First-principles data

Calculations on Ag3As11 [Cm] (-2% biaxial strain in the (001) plane) with DFT-HSE06 yield an a of 13.93 angstrom, a b of 7.998 angstrom, a cell length c of 7.116 angstrom, a ρ of 5.534 g/cm3, a mean distance to the closest neighbouring atom of 2.459 angstrom and a shortest Ag–neighbor distance in the first coordination shell of 2.569 angstrom.
With MACE-MPA-0 (machine-learned potential), we obtain for Ca2RhPdGa [Imm2] a compression modulus of 64 GPa.
With optB86b-vdW, we obtain for CaLuGaSi [Amm2] (on the lattice of CaLaGaSi) a DOS near E_F (about ±0.2 eV) of 0.696 states/eV per atom.
With DFT-HSE06, we obtain for ordered Sr₀.₅Ba₀.₅Se₀.₅Te₀.₅ [No. 160] a calculated band-gap energy of 2.47 eV.